{"formula": "CaCd₂Sb₂", "sg": "P3̄m1", "xc": "GW (G₀W₀@PBE)", "remark": "doubtful: the step to a band edge, which was taken from another method's bands, may not hold here", "calculated band gap [eV]": 0.50}
{"formula": "SnSi11", "sg": "Cm", "case": "+1.5% biaxial strain in the (001) plane", "xc": "GFN1-xTB (tight binding)", "calculated band gap [eV]": 0.33}